gaseous Zr(OiPr)4, name: tetraisopropoxozirconium
functional: binary-encounter-Bethe (BEB) theory on Hartree-Fock orbitals with an ωB97M-V threshold
remark: not checked against measurements; Hartree-Fock's electronic state may differ from DFT's
Maxwellian electron-impact ionization rate coefficient at Te = 2 eV: 6.8e-16 m³/s
Maxwellian electron-impact ionization rate coefficient at Te = 3 eV: 6.1e-15 m³/s
Maxwellian electron-impact ionization rate coefficient at Te = 5 eV: 4.4e-14 m³/s
Maxwellian electron-impact ionization rate coefficient at Te = 10 eV: 2.5e-13 m³/s

gaseous Zr(OMe)3, name: trimethoxozirconium
functional: binary-encounter-Bethe (BEB) theory on Hartree-Fock orbitals with an ωB97M-V threshold
remark: not checked against measurements; Hartree-Fock's electronic state may differ from DFT's
Maxwellian electron-impact ionization rate coefficient at Te = 2 eV: 1.2e-15 m³/s
Maxwellian electron-impact ionization rate coefficient at Te = 3 eV: 5.5e-15 m³/s
Maxwellian electron-impact ionization rate coefficient at Te = 5 eV: 2.6e-14 m³/s
Maxwellian electron-impact ionization rate coefficient at Te = 10 eV: 1.2e-13 m³/s

gaseous Pt(OH)2, name: dihydroxoplatinum
functional: binary-encounter-Bethe (BEB) theory on Hartree-Fock orbitals with an ωB97M-V threshold
remark: not checked against measurements; its ionization threshold is unsure; Hartree-Fock's electronic state may differ from DFT's; a ground state's spin is unsure
Maxwellian electron-impact ionization rate coefficient at Te = 2 eV: 1.3e-16 m³/s
Maxwellian electron-impact ionization rate coefficient at Te = 3 eV: 1.2e-15 m³/s
Maxwellian electron-impact ionization rate coefficient at Te = 5 eV: 9.2e-15 m³/s
Maxwellian electron-impact ionization rate coefficient at Te = 10 eV: 5.3e-14 m³/s

gaseous InCl2(OMe), name: dichloro(methoxo)indium
functional: binary-encounter-Bethe (BEB) theory on Hartree-Fock orbitals with an ωB97M-V threshold
remark: not checked against measurements
Maxwellian electron-impact ionization rate coefficient at Te = 2 eV: 2.4e-16 m³/s
Maxwellian electron-impact ionization rate coefficient at Te = 3 eV: 2.3e-15 m³/s
Maxwellian electron-impact ionization rate coefficient at Te = 5 eV: 1.6e-14 m³/s
Maxwellian electron-impact ionization rate coefficient at Te = 10 eV: 9.1e-14 m³/s